Simulation summary

formula, case, functional, remark, result
"dissociative (e,2e) reaction of gas-phase AlI leading to I⁺ and atomic Al", -, PBE0-D3(BJ)//ωB97X-D3(BJ), not checked against measurements, thermochemical threshold energy at 0 K 14.03 eV
zincite (OZn), "Cu–vacancy defect pair (Cu_Zn–V_O), charge +1, atom: O with 4 Zn at 1.90 to 2.01 Å, 3.2 Å from the defect", r2SCAN, -, Bader charge of O (ground state) -1.26 e; change in the Bader charge of O (from the perfect crystal) 0.01 e
amorphous InGaZnO4 surface with 6.9 OH groups per square nanometer, "reaction O-H* + SnMe4 → O-SnMe3* + CH4 (first ligand exchange), 1.16 nm² surface cell", transition-state theory on HSE06-D3(BJ)//r2SCAN+rVV10, r2SCAN+rVV10 missed its lab check on barriers; one patch of a glass that a learned potential made, "log10 of the rate constant of crossing the barrier in s⁻¹ (from the adsorbed state, 100 °C) -2.8; log10 of the rate constant of crossing the barrier in s⁻¹ (from the adsorbed state, 200 °C) 0.4; log10 of the rate constant of crossing the barrier in s⁻¹ (from the adsorbed state, 300 °C) 2.5; log10 of the rate constant of crossing the barrier in s⁻¹ (from the adsorbed state, 400 °C) 4.0"
Ir(C2H5)Cl2 adsorbed on the Ir (111) facet, -, rev-vdW-DF2, "this method missed its lab check; some starts fell apart, so it may be short-lived", "formation energy (against Ir(s), CH4(g), HCl(g) and H2(g)) 0.26 eV"
reaction W((CH3)3CN)(N(CH3)2)2* → W((CH3)3CN)(N(CH3)2)* + N(CH3)2* on W(110), -, r2SCAN+rVV10//rev-vdW-DF2, this method puts whole depositions too far uphill, reaction energy (each species adsorbed separately) -0.49 eV
interstitial H in amorphous Ga-Zn oxide (Ga:Zn = 1:2), "charge 0, with H bonded to Zn at 1.68 Å, Zn at 1.85 Å, and 2.51 Å from the nearest O", r2SCAN, a learned potential made the glass, Bader charge of H -0.21 e
otherwise H-passivated Si(110) surface, "reaction I* + H* → HI(g) (recombinative desorption) at two bonded surface atoms (Ge-I and Ge-H), surface cell area 1.25 nm²", r2SCAN+rVV10, -, I-H distance at the transition state (a bond that the reaction forms) 1.66 Å; Ge-H distance at the transition state (a bond that the reaction breaks) 2.61 Å; Ge-I distance at the transition state (a bond that the reaction breaks) 2.96 Å; lower bound on the transition state's imaginary frequency 78 cm-1
the gas-phase dissociation MoCl4I → MoCl4 + I, -, r2SCAN-D4//ωB97X-D3(BJ), not checked against measurements, bond dissociation energy at 0 K 0.84 eV
free pair of neutral niobium and technetium atoms, "lowest electronic state found, head-on collision, vs. center-of-mass energy", scalar-relativistic LDA, not checked against measurements, distance of closest approach (at 1000 eV) 0.669 Å; distance of closest approach (at 3000 eV) 0.4748 Å
otherwise hydrogen-terminated Ge(110) surface, "band of the bend of SiH bonded to two Cl and Ge (the higher in wavenumber of 2 such; one mode per cell) at the reacting site after the step SiH2Cl2(g) → SiHCl2* + H* (at two bonded surface atoms (bare Ge and bare Ge)), 1.4 nm² supercell", PBEsol, the product may have lower forms, harmonic wavenumber 727 cm-1
single Ru adatom on the Co(0001) surface whose outermost layer is one-quarter Sn, -, transition-state theory on RPBE, not checked against measurements; the added element's arrangement is assumed, rate per path of hopping in the easiest direction (25 °C) 5.0 s⁻¹; rate per path of hopping in the easiest direction (100 °C) 1100 s⁻¹; rate per path of hopping in the easiest direction (250 °C) 490000 s⁻¹; rate per path of hopping in the easiest direction (400 °C) 1.4e+07 s⁻¹
unsupported (101) nanosheet comprising 8 cationic layers of orthorhombic Pca21-HfO2, "polar c axis, coverage of 1 NH3 per 36 Å² on each face", r2SCAN+rVV10, not checked against measurements; it may have no barrier to the lower form; only metastable, mean bond length in cation layer 1 (counted from the polarization's positive face) 2.090 Å; mean bond length in cation layer 2 (counted from the polarization's positive face) 2.114 Å; mean bond length in cation layer 3 (counted from the polarization's positive face) 2.125 Å; mean bond length in cation layer 4 (counted from the polarization's positive face) 2.119 Å; mean bond length in cation layer 5 (counted from the polarization's positive face) 2.117 Å; mean bond length in cation layer 6 (counted from the polarization's positive face) 2.122 Å